First-principles data

The etch step (*Si)GeHF2 → *SiF + GeHF(g) (GeHF leaving) on mono-H-terminated Si(111), one H per top-layer Si (cell area 1.15 nm²) was studied in transition-state theory on HSE06-D3(BJ)//r2SCAN+rVV10 (remark: r2SCAN+rVV10 missed its lab check on barriers), where its log10 of the rate constant of crossing the barrier in s⁻¹ (25 °C) equals -10.4, its log10 of the rate constant of crossing the barrier in s⁻¹ (250 °C) equals -0.3 and its log10 of the rate constant of crossing the barrier in s⁻¹ (600 °C) equals 5.0. The reaction GeCl4(g) → GeCl3* + Cl* (dissociative adsorption; GeCl3 goes to the Ge atom and Cl to the Si atom) at the two atoms of one dimer (bare Si and bare Ge) on H-terminated Si(001)-(2×1) except at the reaction site (surface supercell of 2.36 nm²) was studied in transition-state theory on HSE06-D3(BJ)//r2SCAN+rVV10 (remark: r2SCAN+rVV10 missed its lab check on barriers), where its log10 of the rate constant of crossing the barrier in s⁻¹ (from the adsorbed state, 800 °C) equals 11.7 and its log10 of the rate constant of crossing the barrier in s⁻¹ (from the adsorbed state, 1000 °C) equals 11.8. Within transition-state theory on ωB97M-V//r2SCAN+rVV10, the reaction O-Hf(C5H5)(NMe2)2* + H → O-Hf(C5H5)(NMe2)* + HNMe2 (ligand's removal by a hydrogen atom; following O-H* + HfCp(NMe2)3 → O-Hf(C5H5)(NMe2)2* + HNMe2; the grafted Hf is bonded to one O of the surface) on α-cristobalite SiO₂(101) with single silanols (one OH per surface Si) at 4.9 per nm² (surface supercell of 1.63 nm²) (remark: not checked against measurements; the surface has already gained unpaired spins) is found to have a log10 of the rate constant of crossing the barrier in s⁻¹ (from the adsorbed state, 100 °C) of 9.8, a log10 of the rate constant of crossing the barrier in s⁻¹ (from the adsorbed state, 200 °C) of 10.5, a log10 of the rate constant of crossing the barrier in s⁻¹ (from the adsorbed state, 300 °C) of 11.0 and a log10 of the rate constant of crossing the barrier in s⁻¹ (from the adsorbed state, 400 °C) of 11.3.